| Formula | Case | Method | Remark | Harmonic frequency ω of the band's lowest-frequency mode [cm⁻¹] | Position of the band's highest-lying mode in the harmonic approximation [cm⁻¹] |
|---|---|---|---|---|---|
| α-quartz SiO2(0001) with 9.7 geminal silanols per nm² | band of the O-H stretch of hydrogen-bonded OH bonded to Si (the lower in wavenumber of 2 such; 7 modes per cell), cell covering 1.4 square nanometres | r2SCAN+rVV10 | such values missed their lab check in r2SCAN+rVV10 | 3401 | 3441 |